According to r2SCAN+rVV10, wurtzite AlN with La on 8.33% of the cation sites (stress-free, one quasi-random Al44La4N48 cell) has a mean Bader charge of Al of 2.49 e, a mean Bader charge of La of 1.81 e and a mean Bader charge of N of -2.44 e. At the r2SCAN+rVV10 level, Pca2_1 Hf₀.₅Zr₀.₅O₂:(Al,Ga) with 3.12% Al and 3.12% Ga on the cation sublattice and 1.56% charge-compensating V_O on the O sublattice (relaxed lattice parameters and positions (zero stress), one Hf₁₅Zr₁₅AlGaO₆₃ SQS, no configurational averaging) shows a mean Bader charge of Al of 2.59 e, a mean Bader charge of Hf of 2.73 e, a mean Bader charge of Zr of 2.69 e, a mean Bader charge of Ga of 2.02 e and a mean Bader charge of O of -1.36 e.